DFT results

## SrCaTi2O6 [Cmcm], (110) surface
r2SCAN meta-GGA results
surface energy per unit area: 1.22 J/m2

## Rb4OI2 [I4/mmm, tetragonal]
HSE06 hybrid DFT results
calculated band gap: 2.02 eV

## MgCd2O3 [P-3m1, trigonal]
HSE06 hybrid DFT results
calculated smallest direct band-gap energy Eg,dir: 2.11 eV
calculated SOC-corrected band gap: 2.09 eV
calculated density: 6.97 g/cm3
decomposition energy (negative if stable): 53 meV per atom

## Fe5Co4 [I4/mmm, tetragonal], dilute limit of Sn doping
r2SCAN meta-GGA results
enthalpy of dissolution per Sn atom: 1.11 eV
heat of solution of tin at its solubility limit: 1.11 eV
misfit volume of Sn: 8.8 Å3

## CuMg2AlS4 [I-42m]
r2SCAN meta-GGA results
depth of the in-gap state of the self-trapped hole: 0.40 eV
STH binding energy: 0.17 eV

## Ag2HgGeSe2S2 [C2, monoclinic]
r2SCAN+rVV10 results
calculated density: 6.07 g/cm3
decomposition energy (negative if stable): 19 meV per atom
cohesive energy: 3.09 eV per atom

## trirutile Fe2TeO6
r2SCAN meta-GGA results
magnetic moment per atom: 0.00 μB/atom

## wurtzite-stannite Cu2CdSiS4, face: (1 1 0), atoms: as cut
a search for surface states (r2SCAN) results
calculated band gap at the surface: 0.84 eV

## Ca15CdGe16O48 (11-1) [Cm, monoclinic]
r2SCAN meta-GGA results
surface energy per unit area: 1.29 J/m2

## Li2Rh2C [P4/mmm]
r2SCAN+rVV10 results
E_form: -0.15 eV per atom

## Pd2Se3 [Pmmn], (001) surface
r2SCAN meta-GGA results
surface energy per unit area: 0.04 J/m2

## TbNb6Sn6 [P6/mmm, hexagonal]
r2SCAN meta-GGA results
B0: 126 GPa

## CuCrTeO6 [P42nm]
r2SCAN+U results
magnetic moment per atom: 0.11 μB/atom

## ZrSnO4 [Cmmm, orthorhombic]
r2SCAN meta-GGA results
calculated band gap volume deformation potential: -6.60 eV
pressure coefficient of the energy gap (dE_g/dp): 32.1 meV per GPa
calculated hydrostatic deformation potential of the lowest direct gap (dE_g^dir/dlnV): -6.60 eV

## CdCN2 [R-3m], (01-12) surface
r2SCAN meta-GGA results
surface energy per unit area: 0.41 J/m2

## Bi2InS4Cl [C2/m, monoclinic]
r2SCAN+rVV10 results
cell volume per atom: 23.2 Å3/atom